DFT results

Task: estimate the LAK with a full core hole on r2SCAN geometries result for an O atom (neighbours In at 2.02 Å (which has 4 O), In at 2.06 Å (5 O), In at 2.16 Å (6 O)) in amorphous indium-gallium oxide (1:1 In:Ga) (defect-free, quenched sample 1, 1 eV broadening, energy scale calibrated to ZnO's measured peak) (remark: not checked against measurements; a learned potential made the glass).
Answer: O K-edge absorption cross section at the 1st of 3 peaks 0.90 Mb, cross section at the 2nd of 3 maxima in the O K-edge NEXAFS 0.69 Mb and oxygen K-edge X-ray absorption cross section at peak 3 of 3 0.60 Mb

Task: estimate the r2SCAN with a full core hole result for an O atom (neighbours Zn at 1.93 Å (which has 4 O), Zn at 2.05 Å (4 O), In at 2.18 Å (6 O), In at 2.39 Å (6 O); 2.59 Å from the defect) at an O vacancy (charge 0; the missing O was bonded to 1 In, 1 Ga and 2 Zn; nearest metals Ga at 1.5 Å, Zn at 1.8 Å, In at 2.3 Å, Zn at 2.6 Å and Ga at 3.4 Å) in melt-quenched amorphous InGaZnO4 (quench rate 270 K/ps) (1 eV broadening, energy scale calibrated to ZnO's measured peak) (remark: not checked against measurements; a learned potential made the glass; the structure isn't a minimum in HSE06; includes a lasting rearrangement of the glass).
Answer: O K-edge absorption cross section at the 1st of 3 peaks 0.97 Mb, cross section at the 2nd of 3 maxima in the O K-edge NEXAFS 0.71 Mb and oxygen K-edge X-ray absorption cross section at peak 3 of 3 0.57 Mb

Task: estimate the r2SCAN with half a core hole result for an O atom (neighbours In at 2.11 Å (which has 6 O), In at 2.13 Å (6 O), In at 2.14 Å (6 O), In at 2.40 Å (6 O)) in amorphous In-Ga-Zn oxide (In:Ga:Zn = 3:1:1) (defect-free, quenched sample 3, 1 eV broadening, energy scale calibrated to ZnO's measured peak) (remark: not checked against measurements; a learned potential made the glass).
Answer: O K-edge absorption cross section at the 1st of 2 peaks 1.09 Mb and cross section at the 2nd of 2 maxima in the O K-edge NEXAFS 1.15 Mb

Q: What does r2SCAN with half a core hole give for the mean spectrum of 8 random O atoms in amorphous In-Ga-Zn-O (In:Ga:Zn = 1:1:2) (defect-free, quenched sample 4, 1 eV broadening, energy scale calibrated to ZnO's measured peak) (remark: not checked against measurements; a learned potential made the glass)?
A: The maximum cross section σ_max of the sole O K-edge absorption peak is 1.02 Mb.

Task: estimate the r2SCAN with half a core hole result for an O atom (neighbours Zn at 2.04 Å (which has 4 O), In at 2.07 Å (5 O), In at 2.14 Å (5 O), In at 2.28 Å (6 O)) in amorphous indium-zinc oxide (1:1 In:Zn) (defect-free, quenched sample 3, 1 eV broadening, energy scale calibrated to ZnO's measured peak) (remark: not checked against measurements; a learned potential made the glass).
Answer: O K-edge absorption cross section at the 1st of 2 peaks 1.08 Mb and cross section at the 2nd of 2 maxima in the O K-edge NEXAFS 1.00 Mb

Q: What does r2SCAN with a full core hole give for the mean spectrum of 8 random O atoms in amorphous In-Ga-Zn-O (In:Ga:Zn = 4:1:1) (defect-free, quenched sample 1, 1 eV broadening, energy scale calibrated to ZnO's measured peak) (remark: not checked against measurements; a learned potential made the glass)?
A: The O K-edge absorption cross section at the 1st of 2 peaks is 0.91 Mb and the cross section at the 2nd of 2 maxima in the O K-edge NEXAFS is 0.73 Mb.

Q: What does LAK with a full core hole on r2SCAN geometries give for an O atom (of a hydroxyl; neighbours Ga at 2.00 Å (which has 6 O), Ga at 2.00 Å (5 O), Ga at 2.32 Å (5 O); H at 1.006 Å; 1.01 Å from the defect) at interstitial H (charge +1; as a hydroxyl; nearest metals Ga at 2.4 Å, Ga at 2.5 Å, Ga at 2.6 Å, Ga at 2.6 Å and Ga at 2.7 Å) in amorphous Ga2O3 (a-Ga2O3) (1 eV broadening, energy scale calibrated to ZnO's measured peak) (remark: not checked against measurements; a learned potential made the glass)?
A: The O K-edge absorption cross section at the 1st of 2 peaks is 0.82 Mb and the cross section at the 2nd of 2 maxima in the O K-edge NEXAFS is 1.27 Mb.

Task: estimate the LAK with a full core hole on r2SCAN geometries result for an O atom (neighbours Zn at 1.89 Å (which has 4 O), Zn at 1.96 Å (4 O), In at 2.09 Å (5 O), Zn at 2.19 Å (5 O); 2.5 Å from the defect) at an O vacancy (charge +2; the missing O was bonded to 3 In and 1 Zn; nearest metals In at 2.1 Å, In at 2.4 Å, Zn at 2.5 Å, In at 2.8 Å and Zn at 3.1 Å) in amorphous In-Ga-Zn-O (In:Ga:Zn = 2:1:1) (1 eV broadening, energy scale calibrated to ZnO's measured peak) (remark: not checked against measurements; a learned potential made the glass; includes a lasting rearrangement of the glass).
Answer: O K-edge absorption cross section at the 1st of 5 peaks 0.90 Mb, cross section at the 2nd of 5 maxima in the O K-edge NEXAFS 0.92 Mb, oxygen K-edge X-ray absorption cross section at peak 3 of 5 0.45 Mb, σ_peak (O K-edge, peak 4 of 5) 0.44 Mb and σ_peak (O K-edge, peak 5 of 5) 0.45 Mb

Q: What does r2SCAN with a full core hole give for an O atom (neighbours Zn at 1.98 Å (which has 4 O), Zn at 2.03 Å (4 O), In at 2.18 Å (6 O), In at 2.23 Å (6 O)) in amorphous In-Ga-Zn oxide (In:Ga:Zn = 2:1:2) (defect-free, quenched sample 2, 1 eV broadening, energy scale calibrated to ZnO's measured peak) (remark: not checked against measurements; a learned potential made the glass)?
A: The O K-edge absorption cross section at the 1st of 2 peaks is 1.02 Mb and the cross section at the 2nd of 2 maxima in the O K-edge NEXAFS is 0.97 Mb.

Task: estimate the LAK with a full core hole on r2SCAN geometries result for an O atom (neighbours Ga at 1.83 Å (which has 4 O), In at 2.06 Å (5 O), Zn at 2.19 Å (5 O)) in amorphous In-Ga-Zn-O (In:Ga:Zn = 1:2:1) (defect-free, quenched sample 2, 1 eV broadening, energy scale calibrated to ZnO's measured peak) (remark: not checked against measurements; a learned potential made the glass).
Answer: O K-edge absorption cross section at the 1st of 4 peaks 0.91 Mb, cross section at the 2nd of 4 maxima in the O K-edge NEXAFS 0.80 Mb, oxygen K-edge X-ray absorption cross section at peak 3 of 4 0.64 Mb and σ_peak (O K-edge, peak 4 of 4) 0.43 Mb

Q: What does LAK with a full core hole on r2SCAN geometries give for an O atom (of a hydroxyl; neighbours Zn at 1.94 Å (which has 5 O), In at 2.11 Å (5 O); H at 1.017 Å; 1.02 Å from the defect) at interstitial H (charge +1; as a hydroxyl; nearest metals Zn at 2.3 Å, In at 2.4 Å, Ga at 2.5 Å, Zn at 2.7 Å and In at 3.0 Å) in amorphous In-Ga-Zn-O (In:Ga:Zn = 4:2:3) (1 eV broadening, energy scale calibrated to ZnO's measured peak) (remark: not checked against measurements; a learned potential made the glass; includes a lasting rearrangement of the glass)?
A: The O K-edge absorption cross section at the 1st of 4 peaks is 0.96 Mb, the cross section at the 2nd of 4 maxima in the O K-edge NEXAFS is 0.75 Mb, the oxygen K-edge X-ray absorption cross section at peak 3 of 4 is 1.15 Mb and the σ_peak (O K-edge, peak 4 of 4) is 0.41 Mb.

Task: estimate the LAK with a full core hole on r2SCAN geometries result for an O atom (of a hydroxyl; neighbours In at 2.10 Å (which has 4 O), In at 2.13 Å (5 O); H at 0.983 Å; 0.98 Å from the defect) at interstitial H (charge +1; as a hydroxyl; nearest metals In at 2.7 Å, In at 2.8 Å, In at 3.1 Å, In at 3.2 Å and In at 3.2 Å) in amorphous In2O3 (a-In2O3) (1 eV broadening, energy scale calibrated to ZnO's measured peak) (remark: not checked against measurements; a learned potential made the glass; includes a lasting rearrangement of the glass).
Answer: O K-edge absorption cross section at the 1st of 3 peaks 0.70 Mb, cross section at the 2nd of 3 maxima in the O K-edge NEXAFS 1.46 Mb and oxygen K-edge X-ray absorption cross section at peak 3 of 3 0.54 Mb